Formula	Case	Method	Remark	Result
amorphous HfO2 with 6.7 OH per nm²	reaction O-[C6H11]* + MoO2Cl2 → O-MoOCl2(O[C6H11])* at a full inhibitor layer of 3-hexyne (bound by hexyne + H* → C6H11*; 2.5 per nm²), less one molecule per cell,, 1.19 nm² cell	rev-vdW-DF2//r²SCAN+rVV10	not checked against measurements; one patch of a glass that a learned potential made	reaction energy (from the separated reactants to the adsorbed products) -0.64 eV
amorphous SiO2 surface with an OH density of 4.1 nm⁻²	reaction [C7H5O2]* + Ru(EtCp)2 → EtCp* + [C7H5O2]Ru(EtCp) (Ru(EtCp)2 = bis(ethylcyclopentadienyl)ruthenium) at a full inhibitor layer of benzoic acid (bound by PhCOOH + OH* → C7H5O2* + H2O; 3.4 per nm²), less one molecule per cell,, slab cell with a surface area of 1.45 nm²	optB88-vdW//r²SCAN+rVV10	not checked against measurements; one patch of a glass that a learned potential made; the slab has a lower form	reaction energy (from the separated reactants to the separated products) 2.78 eV
pristine (100) surface of TiN	reaction [CH3S]* + Mo(CO)6 → [CH3S]Mo(CO)5* + CO at a full inhibitor layer of methanethiol (bound by MeSH → CH3S* + ½ H2; 6.2 per nm²), slab cell with a surface area of 1.78 nm²	r²SCAN+rVV10	not checked against measurements	reaction energy (from the separated reactants to the adsorbed products) 0.49 eV; reaction energy (from the separated reactants to the separated products) 0.50 eV
clean (110) facet of W	reaction Hf(NMe2)4 → C8H23HfN4* + H* (by C-H scission; Hf(NMe2)4 = tetrakis(dimethylamido)hafnium) at a full inhibitor layer of acetone (bound by acetone → C3H5O* + ½ H2; 4.7 per nm²), slab cell with a surface area of 1.48 nm²	rev-vdW-DF2//r²SCAN+rVV10	not checked against measurements; a product has no bond to the surface, and might desorb	reaction energy (from the separated reactants to the adsorbed products) 0.38 eV
bare Ru(0001)	reaction Ru(tmm)(CO)3 → Ru(tmm)(CO)3* (between the inhibitors; Ru(tmm)(CO)3 = tricarbonyl(trimethylenemethane)ruthenium) at a full inhibitor layer of (dimethylamino)dimethyl(octyl)silane (bound by SiMe2(nOct)(NMe2) → SiC12H28N* + ½ H2; 1.9 per nm²), 1.57 nm² cell	optB88-vdW//r²SCAN+rVV10	not checked against measurements	reaction energy (from the separated reactants to the adsorbed products) -2.46 eV
clean (110) facet of Cu	reaction Ru(tmm)(CO)3 → Ru(tmm)(CO)2* + CO* (Ru(tmm)(CO)3 = tricarbonyl(trimethylenemethane)ruthenium), slab cell with a surface area of 1.08 nm²	optB88-vdW//r²SCAN+rVV10	not checked against measurements	reaction energy (from the separated reactants to the adsorbed products, with the surface annealed) -1.38 eV